Crystal, System, Method, Average length of the stretching bonds [Å], "k∥ (Cartesian, interatomic, along the bond) [eV/Å²]", Weight of the assigned motion in the band [%]
OH-terminated α-cristobalite SiO2(101) with 4.9 single Si-OH groups per nm², "band of the Si-O stretch of OH bonded to Si (mixed with the bend of OH bonded to Si; motion of the slab's own bonds; 6 modes per cell) at the reacting site before the step O-H* + SiMe3(NEt2) → O-SiMe2(NEt2)* + CH4, A_cell = 1.6 nm²", r2SCAN+rVV10, 1.630, 26.3, 55